InGaZnO4 in the amorphous state, Ga atom (bonded to 4 O; 3.79 Å from the defect) at an O vacancy holding one H (charge -1; as H on metal; the missing O was bonded to 1 In, 1 Ga and 1 Zn; nearest metals Ga at 1.4 Å, In at 1.7 Å, Zn at 2.2 Å, Zn at 3.3 Å and In at 3.5 Å) by DFT-r2SCAN (remark: not checked against measurements; a learned potential made the glass; metals trap two of the electrons, and in HSE06 such forms are almost never as stable as charge +1; without the cell's charged background, about 0.2 eV higher per unit of positive charge; with the core hole its sign may differ) => initial-state Ga 1s binding-energy shift (relative to its element's mean in the defect-free film) -0.32 eV, initial-state Ga 1s binding-energy shift (relative to the same atom without the defect) -0.29 eV